Simulation summary

Task: estimate the r²SCAN result for W₂TiB₄(112) surface (space group P4₂/mmc, #131).
Answer: surface energy 2.52 J/m²

Task: estimate the r²SCAN result for Bi₂Pd(110) surface (space group Pnnm, #58).
Answer: work function 4.00 eV

Task: estimate the r²SCAN+U result for Ti₅PtO₁₂ (space group F222, #22).
Answer: density 4.98 g/cm³ and energy above competing phases 66 meV/atom

Task: estimate the r²SCAN+U, scaled to measurement result for calcium metatantalate (space group Pnma, #62) (ion: Mn2+).
Answer: energy of Mn²⁺'s emission from r2SCAN+U 2.28 eV